DFT results

compound	functional	remark	log10 of the rate per molecule in s⁻¹ under 100 Pa of the co-reactant (200 °C)	log10 of the rate per molecule in s⁻¹ under 100 Pa of the co-reactant (300 °C)	log10 of the rate per molecule in s⁻¹ under 100 Pa of the co-reactant (400 °C)
gas-phase reaction Al(iBu)3 + HF → Al(iBu)2F + isobutane	transition-state theory on CCSD(T)//PBE0-D3(BJ)	not checked against measurements; the reactants first form a complex; the barrier from the reactants' complex may be much higher	5.0	4.6	4.4